- monoclinic Cd3ZnLaNaP4 in Pm: PBEsol atomic volume 21.6 A^3/atom
- triclinic Ga2AlIn2As5 in P1: PBEsol atomic volume 24.8 A^3/atom